* Na$_3$Ni$_4$Co$_3$O$_{14}$ [R-3], NM calculation: r2SCAN+rVV10 cell volume per atom 9.5 Å^3/atom
* CaTa2O6 [Cmc21]: DFT-r2SCAN magnetic moment 0.00 μB per atom
* V3Sn [Cmcm]: DFT-r2SCAN crystal density 7.20 g/cm3, decomposition energy ΔE$_d$ (compound minus competing phases) 52 meV atom⁻¹, cohesive energy (E$_{coh}$) 4.41 eV atom⁻¹, electronic DOS g(E$_F$) 0.76 per eV per atom
* Ba(OH)Cl·H2O [P21/m]: DFT-HSE06 calculated energy band gap 5.79 eV
* ScMnBe$_4$ [F-43m], double counting: fixed, kelvin: 600: PBEsol+DMFT at 600 K with a fixed double counting, paramagnetic DMFT spectral gap in the paramagnetic state 0.0 eV, maximum persistent local magnetic moment along one axis in the paramagnetic state (DMFT) 2.2 μ_B, largest DMFT instantaneous on-site magnetic moment (z component) 2.67 μ_B
* Li$_2$Mn$_3$CrO$_8$ [C2/m]: DFT-r2SCAN maximum local magnetic moment 3.26 μ_B, μ$_{0M}$ 0.59 T, energy of the lowest non-ferromagnetic order relative to the ferromagnetic state -24 meV per magnetic atom
* full-Heusler Ru$_2$TiSi: r2SCAN+rVV10 formation energy from the elements -0.98 eV atom⁻¹
* LaRh$_2$B$_3$ [P6/mmm]: DFT-r2SCAN formation energy from the elements -0.02 eV atom⁻¹
* Sr$_2$WO$_5$ [C2/m]: DFT-r2SCAN formation energy from the elements -2.97 eV atom⁻¹
* Sr$_2$YVO$_6$ [P2$_1$/c]: DFT-r2SCAN magnetic moment 0.00 μB per atom
* AcZnGe [P-6m2]: r2SCAN+rVV10 incompressibility 72 GPa
* (H$_3$O)UO$_2$(PO$_4$) [P2$_1$]: r2SCAN+rVV10 magnetic moment 0.00 μB per atom